First-principles data

RhPtNi₂Ge₂ (P4mm)
functional: hybrid DFT (HSE06)
DOS within ~0.2 eV of EF: 0.290 states/eV per atom